At the RPBE on rescaled rev-vdW-DF2 geometries level, I substituting for one Ti atom 2.2 Å below the (100) surface of TiN (remark: the same calculation in rev-vdW-DF2 missed its lab check on pure metals; run without spin, though it may be magnetic; metastable, as the impurity lies over 1 eV lower away from the site) shows an energy to replace one titanium atom with iodine, referred to gaseous HI less half a molecule of H2 and to solid titanium of 12.35 eV and a seg. energy (ref. like site at depth 4.2 Å, negative favors this site) of 0.77 eV.
At the BEEF-vdW on rescaled rev-vdW-DF2 geometries level, the Al/Co-terminated (110) face of CoAl with one rhodium atom substituted at a top-layer aluminum site (remark: the same calculation in rev-vdW-DF2 missed its lab check on pure metals) shows a substitution energy of Rh for Al relative to bulk Rh and bulk Al of 1.57 eV and a seg. energy (ref. like site at depth 4.1 Å, negative favors this site) of -0.61 eV.
According to BEEF-vdW on rescaled rev-vdW-DF2 geometries, Si/Ti-terminated Ti5Si3(0001) with one Ti atom 0.2 Å below the surface replaced by S (optimized geometry has S off its nominal site) (remark: the same calculation in rev-vdW-DF2 missed its lab check on pure metals) has a substitution energy of S for Ti (S referenced to gas-phase H2S minus H2, Ti to solid Ti) of -0.83 eV and a seg. energy (ref. like site at depth 5.1 Å, negative favors this site) of -1.42 eV.
At the RPBE on rescaled rev-vdW-DF2 geometries level, As in place of one Ti atom 4.2 Å below the Si-terminated C49-TiSi2(021) surface (axes a < c < b) (remark: the same calculation in rev-vdW-DF2 missed its lab check on pure metals; the real surface would probably be partly covered by its own adatoms) shows a formation energy of substitutional As at the Ti site relative to AsH3(g) − 3/2 H2(g) and Ti(s) of 4.15 eV.